Calculated properties

We ran r²SCAN on an O atom (of a hydroxyl; neighbours Ga at 1.85 Å (which has 4 O), Ga at 2.10 Å (5 O), In at 2.37 Å (5 O); H at 1.014 Å; 1.01 Å from the defect) at interstitial H (charge -1; as a hydroxyl; nearest metals Ga at 2.2 Å, Ga at 2.7 Å, Ga at 2.7 Å, Ga at 2.8 Å and In at 3.0 Å) in amorphous mixed oxide of indium, gallium and zinc in the atomic proportions 1:4:1 (remark: not checked against measurements; a learned potential made the glass; metals trap two of the electrons, and in HSE06 such forms are almost never as stable as charge +1; includes a lasting rearrangement of the glass; without the cell's charged background, about 0.2 eV higher per unit of positive charge; with the core hole its sign may differ) and found that its initial-state O 1s core-level binding energy shift relative to the O average in the defect-free film is 0.22 eV and its O 1s binding energy shift in the initial-state approximation, relative to the same atom without the defect is 0.65 eV. We ran DD-RSH-CAM on antimony on the gallium site (Sb_Ga) in luzonite-type AlAs4Ga3 (atomically ordered alloy) and found that its E_ZPL (electron capture, initial charge +2) is 1.01 eV, its dFC (electron capture, initial charge state +2) is 0.20 eV, its mean phonon energy ħω for electron capture at q = +2 is 27 meV, its lower bound on the Huang–Rhys factor S for electron capture in charge state +2 is 7.2, its classical barrier for nonradiative electron capture in the +2 charge state is 0.84 eV and its luminescence peak if a centre of charge +2 captures an electron radiatively is 0.81 eV.